According to r²SCAN+rVV10, C11H17Cl3O4 [P2_1] has a nearest neighbours (H–O) of 0.99 Å, a nearest neighbours (C–H) of 1.09 Å, a nearest neighbours (C–O) of 1.22 Å and a nearest neighbours (C–Cl) of 1.76 Å.
According to r2SCAN, Na2UHfN4 [P2/m] has a nearest neighbours (U–N) of 2.13 Å, a nearest neighbours (Hf–N) of 2.19 Å and a nearest neighbours (Na–N) of 2.55 Å.
At the r²SCAN+U level, Ac2MgCrO6 [P21/c] shows a nearest neighbours (Cr–O) of 1.89 Å, a nearest neighbours (Mg–O) of 2.02 Å and a nearest neighbours (Ac–O) of 2.61 Å.
According to r²SCAN+U, InCr(BF4)2 [C2/m] has a nearest neighbours (B–F) of 1.38 Å, a nearest neighbours (Cr–F) of 2.20 Å and a nearest neighbours (In–F) of 2.62 Å.
According to r2SCAN, LaMn2Si2 [I4/mmm] has a nearest neighbours (Si–Si) of 2.49 Å, a nearest neighbours (Mn–Si) of 2.51 Å and a nearest neighbours (La–Si) of 3.22 Å.
At the r²SCAN+rVV10 level, Rb2CeBr4Cl2 [C2/m] shows a nearest neighbours (Ce–Cl) of 2.59 Å, a nearest neighbours (Ce–Br) of 2.78 Å and a nearest neighbours (Rb–Cl) of 3.34 Å.
At the r²SCAN+rVV10 level, Sr3CaY3Se8 [R-3m] shows a nearest neighbours (Y–Se) of 2.87 Å, a nearest neighbours (Ca–Se) of 2.94 Å and a nearest neighbours (Sr–Se) of 3.06 Å.
According to r²SCAN+rVV10, C3H5N5O6 [P-1] has a nearest neighbours (H–O) of 1.00 Å, a nearest neighbours (H–N) of 1.03 Å, a nearest neighbours (C–H) of 1.08 Å, a nearest neighbours (O–N) of 1.24 Å, a nearest neighbours (C–N) of 1.30 Å and a nearest neighbours (C–O) of 1.33 Å.
At the r2SCAN level, La4RhAl [F-43m] shows a nearest neighbours (Al–Al) of 2.89 Å, a nearest neighbours (La–Rh) of 2.90 Å and a nearest neighbours (La–Al) of 3.51 Å.
At the r²SCAN+rVV10 level, C18H16O3 [P-1] shows a nearest neighbours (H–O) of 0.98 Å, a nearest neighbours (C–H) of 1.08 Å, a nearest neighbours (C–O) of 1.22 Å and a nearest neighbours (C–C) of 1.35 Å.
According to r2SCAN, Y2VRu3 [P6_3/mmc] has a nearest neighbours (V–Ru) of 2.51 Å and a nearest neighbours (Y–Ru) of 2.87 Å.
At the r2SCAN level, Co2AsP [P21/m] shows a nearest neighbours (Co–P) of 2.18 Å and a nearest neighbours (Co–As) of 2.32 Å.